First-principles data

C10H10Br4Cl2N2O2U in #2 / r2SCAN+rVV10 / m_h at 12° to [100] 6.4 m0 / hole eff. mass (17° from [1−1−1]) 19 m0 / hole eff. mass (17° from [01−1]) 28 m0
Cl2FRbSn in #11 / r2SCAN+rVV10 / ΔH_f -2.05 eV per atom
BaCrC in P4/nmm / r2SCAN+rVV10 / G 19.4 GPa / Young's modulus 50.6 GPa / Poisson's ratio 0.30 / ρ 5.03 g/cm^3 / bulk modulus (K) 41.3 GPa / universal anisotropy index (5G_V/G_R + K_V/K_R − 6) 16
Cl6Cs2NaSm in #225 / HSE06 (remark: 4f levels left out) / calculated minimum direct energy gap 6.40 eV